First-principles data

[LAK on r²SCAN geometries] reduced-density amorphous InGaZnO₄ (ρ = 5.53 g cm⁻³), O atom (bonded to 3 In and 1 Zn; 3.85 Å from the defect) at an O vacancy (charge 0; the missing O was bonded to 4 In; nearest metals In at 2.0 Å, In at 2.1 Å, In at 2.5 Å, In at 2.5 Å and Ga at 3.5 Å) (remark: such values missed their lab check; a learned potential made the glass): nuclear quadrupole coupling constant C_Q of ¹⁷O = 0.78 MHz